compound & case & functional & rise of the CH3 (at 157.25 fs) [Å] & rise of the CH3 (at 196.25 fs) [Å] \\
\hline
α-cristobalite SiO2(101) with 4.9 OCH3 per nm² & recoil ejection of CH3 from the surface, kick along the outward normal to the group CH3 as a whole, which has 1 C-O bond to the surface and whose C lies 1.02 Å below the highest atom, 1.63 nm² cell at 0 K, one trajectory after a recoil of 6.186 eV & r2SCAN molecular dynamics & 3.51 & 4.01 \\